Computed values

| formula | space group | system | theory | result |
|---|---|---|---|---|
| CdAl3PbAs5 | P1 | (010) surface | r2SCAN | specific surface energy 0.7 J m-2 |
| ordered In₀.₅Ga₀.₅N | P4̄m2 | - | the study of doping limits (r2SCAN, against HSE06's band edges) | n-type Fermi-level pinning position below the conduction band edge -2.30 eV |